First-principles data

formula  space group  system  theory  remark  ΔE<sub>sub</sub> [eV]
Sr<sub>4</sub>OCl<sub>6</sub>  #186  Ba<sub>Sr</sub> (10-fold site), 1 of 16 replaced  PET-OMat-S (machine-learned potential)  -  0.01
beta-BiTaO<sub>4</sub>  -  Li<sub>Bi</sub> (site 2 of 2), 1 of 4 replaced  revTPSS  doubtful: it includes the strain energy of another functional's geometry  1.90
K<sub>2</sub>ScTlCl<sub>6</sub>  #146  Sr<sub>K</sub> (site 1 of 2), 1 of 8 replaced  HSE06  doubtful: it includes the strain energy of another functional's geometry  0.17
GaS  #166  Ta<sub>Ga</sub>, 1 of 14 replaced  r2SCAN+D3(BJ)-ATM  -  2.21